When a 2D sheet of ReSSe is calculated with rSCAN (remark: doubtful), the work function is 4.45 eV.